Simulation summary

Within LDA, Au3 Ba1 Ga2 (P-3m1) is found to have a volume per atom of 21.1 Å3/atom.

Pt3Ag2 (C2/m) was studied in PET-MAD-S 1.6 (machine-learned potential), where its volume per atom equals 16.1 Å3/atom.